Computed values

PET-OMat-S (machine-learned potential) run on orthorhombic PbMgSSe in Pmm2 finished: G_H = 17.99 GPa, E_Hill = 45.85 GPa
PET-OMat-S (machine-learned potential) run on tetragonal Sr2HfTiO6 in P4/mmm, pressurized to 10 GPa finished: mean atomic volume = 12.5 Å³ per atom
LDA run on orthorhombic Ga4N3As in Pmm2 finished: ρ_calc = 6.192 g/cm^3, average nearest-neighbor distance = 2.009 Å, unit-cell edge length a = 3.298 Å, unit-cell parameter b = 6.826 Å, c = 4.716 Å, mean N-site bond distance (CN = 4) = 1.975 Å
PBEsol run on tetragonal MnFe4B2P in I4/mcm, ε_biax = -1.5% in the (100) plane finished: calculated E_g = 0.00 eV
PBEsol run on B2PN in P-4m2, -2.4% biaxial strain in the (001) plane (remark: without LO-TO splitting) finished: highest Γ-point phonon frequency = 937 cm⁻¹
PBE run on tetragonal HgAl2S4 in P-42m finished: calculated E_g = 1.45 eV
SevenNet-l3i5 (machine-learned potential) run on orthorhombic HfTiC2 in Pmmn, ε_biax = +2.25% in the (010) plane finished: mean atomic volume = 11.9 Å³ per atom
rSCAN run on rhombohedral Li2CaSi2O6 in R-3 finished: calculated E_g = 3.73 eV
PBE run on rhombohedral AuBO2 in R-3m (remark: doubtful) finished: N(E) within ~0.2 eV of E_F = 0.305 states/eV per atom
SCAN run on Pd in Fm-3m finished: bulk modulus K = 194 GPa; vs experiment: bulk modulus 180.8 GPa (298 K, isothermal)
MACE-MPA-0 (machine-learned potential) run on rhombohedral AlInGa2O6 in R3 finished: bulk modulus K = 184 GPa
PBE+D4 run on tetragonal Na6O2BrI in P4/mmm, ε_biax = +0.5% in the (100) plane finished: directional harmonic mean hole mass ⟨1/m_h*⟩⁻¹ = 1.363 m₀